Computed values

VTaO₅ (Pnma, #62), Re substitutional on Ta (Re(Ta)), 1 in 4
functional: DFT (PBEsol)
remark: doubtful: the moment doesn't fit the electron count, so bands are partly filled on this k-mesh
total spin magnetic moment of the cell: 1.335 μ_B
maximum spin magnetic moment on a single atom: 0.436 μ_B

MgZn2S3 (Cmc21), neutral Zn vacancy, 48-atom cell
functional: r2SCAN meta-GGA
total spin magnetic moment of the cell: 2 μ_B
maximum spin magnetic moment on a single atom: 0.281 μ_B

RbErO2 (R-3m), Zr substituting for Er, 1 in 7
functional: DFT (PBEsol)
total spin magnetic moment of the cell: 17 μ_B
maximum spin magnetic moment on a single atom: 2.740 μ_B

Ca2SnO4 (Pbam), Re substitutional on Sn, 1-in-4 replacement
functional: DFT-LDA
remark: doubtful: the moment doesn't fit the electron count, so bands are partly filled on this k-mesh
total spin magnetic moment of the cell: 2.603 μ_B
maximum spin magnetic moment on a single atom: 1.869 μ_B

La₂MgGeO₆ (R-3, #148), Ba substitutional on La (Ba(La)), 1 in 6
functional: mTASK
total spin magnetic moment of the cell: 1 μ_B
maximum spin magnetic moment on a single atom: 0.184 μ_B

NiInO₃ (R3c, #161), Sn substitutional on Ni (Sn(Ni)), 1 in 8
functional: HISS
remark: doubtful
total spin magnetic moment of the cell: 8 μ_B

Ag₂PdF₆ (P-31m, #162), neutral Pd on the Ag site (Pd(Ag)), 27-atom cell
functional: DFT-LDA
total spin magnetic moment of the cell: 1 μ_B
maximum spin magnetic moment on a single atom: 0.815 μ_B

NiMnF₆ (R-3, #148), Mg substitutional on Mn (Mg(Mn)), 1 in 4
functional: MVS
total spin magnetic moment of the cell: 19 μ_B
maximum spin magnetic moment on a single atom: 3.044 μ_B

In₂BaS₂Se₂ (Cccm, #66), P substitutional on S (P(S)), 1 in 8
functional: r2SCAN+D3(BJ)-ATM
total spin magnetic moment of the cell: 1 μ_B
maximum spin magnetic moment on a single atom: 0.515 μ_B

alpha-diarsenic tritelluride (C2/m, #12), W substitutional on As (W(As)) (6-fold site), 1 in 12
functional: DSH
remark: doubtful: the run may have ended in a false, metastable or unconverged electronic or spin state
total spin magnetic moment of the cell: 1 μ_B
maximum spin magnetic moment on a single atom: 0.968 μ_B

CrBaS₂ (P4/nmm, #129), Al substitutional on Cr (Al(Cr)), 1 in 8
functional: r2SCAN+rVV10
remark: doubtful: the moment doesn't fit the electron count, so bands are partly filled on this k-mesh
total spin magnetic moment of the cell: 3.667 μ_B
maximum spin magnetic moment on a single atom: 3.495 μ_B

Ba2MnO3 (C2/c), La substituting for Ba (site 2 of 2), 1 in 8
functional: DFT (PBEsol)
remark: not the ground state
total spin magnetic moment of the cell: 19 μ_B
maximum spin magnetic moment on a single atom: 3.766 μ_B

GaInSc₂O₆ (R3, #146), neutral Sc vacancy (V(Sc)) (site 2 of 2), 40-atom cell
functional: r2SCAN meta-GGA
total spin magnetic moment of the cell: 3 μ_B
maximum spin magnetic moment on a single atom: 0.635 μ_B

magnesium boronitride (P6₃/m, #176), neutral B on the N site (B(N)), 28-atom cell
functional: mBJ
total spin magnetic moment of the cell: 2 μ_B
maximum spin magnetic moment on a single atom: 0.594 μ_B

SnAl₂Te (I-42d, #122), neutral Al on the Te site (Al(Te)), 32-atom cell
functional: PBEsol+D3
remark: doubtful: the moment doesn't fit the electron count, so bands are partly filled on this k-mesh
total spin magnetic moment of the cell: 0.671 μ_B
maximum spin magnetic moment on a single atom: 0.039 μ_B

Pb₂ScNaO₆ (R3, #146), In substitutional on Pb (In(Pb)) (site 1 of 2), 1 in 6
functional: r2SCAN meta-GGA
total spin magnetic moment of the cell: 1 μ_B
maximum spin magnetic moment on a single atom: 0.305 μ_B

Ga₃InSe₂S₂ (P-3m1, #164), Ge substitutional on Ga (Ge(Ga)) (next to 1 Ga and 3 Se), 1 in 18
functional: DFT-LDA
remark: doubtful
total spin magnetic moment of the cell: 0.241 μ_B
maximum spin magnetic moment on a single atom: 0.046 μ_B

Cr₃Cu₂SbSe₈ (R-3m, #166), neutral Cr on the Cu site (Cr(Cu)), 28-atom cell
functional: HSE06 hybrid DFT
total spin magnetic moment of the cell: 20.92 μ_B
maximum spin magnetic moment on a single atom: 3.515 μ_B

TlMoOI₄ (P1, #1), neutral I on the Tl site (I(Tl)), 28-atom cell
functional: r2SCAN meta-GGA
remark: not the ground state
total spin magnetic moment of the cell: 2 μ_B
maximum spin magnetic moment on a single atom: 0.653 μ_B

tungstenite (tungsten(IV) sulfide) (P6₃/mmc, #194), Mn substitutional on W (Mn(W)), 1 in 8
functional: r2SCAN+D3(BJ)
total spin magnetic moment of the cell: 1 μ_B
maximum spin magnetic moment on a single atom: 1.838 μ_B

copper(I) tetracyanoborate (P-43m, #215), Re substitutional on Cu (Re(Cu)), 1 in 4
functional: DFT-LDA
total spin magnetic moment of the cell: 2 μ_B
maximum spin magnetic moment on a single atom: 0.948 μ_B

SiO2 (Cc), Ag substituting for Si (site 2 of 2), 1 in 12
functional: DFT (PBEsol)
remark: doubtful: the cell isn't fully relaxed
total spin magnetic moment of the cell: 3 μ_B
maximum spin magnetic moment on a single atom: 0.792 μ_B

Mn₂CaNAs (Cmcm, #63), neutral As on the N site (As(N)), 30-atom cell
functional: r2SCAN+rVV10
total spin magnetic moment of the cell: 0.000 μ_B
maximum spin magnetic moment on a single atom: 3.447 μ_B

Al₃In₂P₄Sb (Cm, #8), neutral Al on the P site (Al(P)) (next to 1 Al and 3 In), 30-atom cell
functional: r2SCAN meta-GGA
remark: doubtful: the moment doesn't fit the electron count, so bands are partly filled on this k-mesh
total spin magnetic moment of the cell: 0.808 μ_B
maximum spin magnetic moment on a single atom: 0.130 μ_B

PtCuSr₃O₆ (C2/c, #15), Cr substitutional on Pt (Cr(Pt)), 1 in 4
functional: r2SCAN+rVV10
remark: not the ground state
total spin magnetic moment of the cell: 6 μ_B
maximum spin magnetic moment on a single atom: 1.763 μ_B

RbKAuSb (Amm2), Pb substituting for Au, 1 in 8
functional: BLYP
remark: doubtful: the moment doesn't fit the electron count, so bands are partly filled on this k-mesh
total spin magnetic moment of the cell: 0.898 μ_B
maximum spin magnetic moment on a single atom: 0.421 μ_B

caesium silver indium chloride (I4/mmm, #139), Te substitutional on Cl (Te(Cl)), 1 in 18
functional: r2SCAN+D4
total spin magnetic moment of the cell: 1 μ_B
maximum spin magnetic moment on a single atom: 0.536 μ_B

KMgCl3 (P4/mbm), Se substituting for Cl (4-fold site), 1 in 24
functional: r2SCAN meta-GGA
total spin magnetic moment of the cell: 1 μ_B
maximum spin magnetic moment on a single atom: 0.617 μ_B

GaIn₇P₈ (Fmm2, #42), neutral P on the In site (P(In)) (site 1 of 3), 32-atom cell
functional: HSE06 hybrid DFT
remark: doubtful
total spin magnetic moment of the cell: 0.250 μ_B
maximum spin magnetic moment on a single atom: 0.043 μ_B

W₂SeTe₃ (P-3m1, #164), neutral W on the Te site (W(Te)) (site 1 of 3), 48-atom cell
functional: r2SCAN meta-GGA
remark: doubtful
total spin magnetic moment of the cell: 0.222 μ_B
maximum spin magnetic moment on a single atom: 0.057 μ_B

In₂KCsI₄ (P2/m, #10), neutral I vacancy (V(I)) (next to 1 Cs, 3 In and 2 K), 32-atom cell
functional: r2SCAN+rVV10
total spin magnetic moment of the cell: 1 μ_B
maximum spin magnetic moment on a single atom: 0.157 μ_B

MoY₆O₁₂ (R-3, #148), Hf substitutional on Y (Hf(Y)), 1 in 12
functional: r2SCAN+D3(BJ)
total spin magnetic moment of the cell: 1 μ_B